compound  symmetry  case  theory  remark  result
ordered In0.25Ga0.25Al0.5As0.5Sb0.5  #42  -  r²SCAN  -  hole effective mass (harmonic mean over directions) 0.142 m_e
SnGeS2  Pmc21  sheet, 2 layers  rev-vdW-DF2  -  hole effective mass (harmonic mean over directions) 0.391 m_e
Tl3Al2GaSe5Te  #8  -  PBE+D3(BJ)  -  hole effective mass (harmonic mean over directions) 0.143 m_e; isotropic shear modulus μ (Hill approximation) 14.60 GPa; Young's modulus (Voigt–Reuss–Hill average) 36.90 GPa; maximum zone-centre vibrational frequency of the computational cell 383.1 cm-1; excess enthalpy over a mechanical mixture of Cm Tl3Ga3Se5Te and Cm Tl3Al3Se5Te -10.93 meV per atom; polycrystalline Poisson's ratio ν (Hill average) 0.263
As2Se3  #12  two-dimensional (2D) nanosheet, 1L  PBE+D3(BJ)  -  hole effective mass (harmonic mean over directions) 0.421 m_e
corundum-type Ga2O3  -  -  GGA-PBE  -  hole effective mass (harmonic mean over directions) 1.430 m_e; maximum zone-centre vibrational frequency of the computational cell 643.0 cm-1
Y5Sc3In4N12  #119  -  GGA-PBE  -  hole effective mass (harmonic mean over directions) 0.309 m_e
Sc3In2N5  I4/mmm  -  GGA-PBEsol  doubtful: the gap is so narrow that the bands may be inverted  hole effective mass (harmonic mean over directions) 0.476 m_e
MoSeTe  P63mc  -  LDA  -  hole effective mass (harmonic mean over directions) 1.091 m_e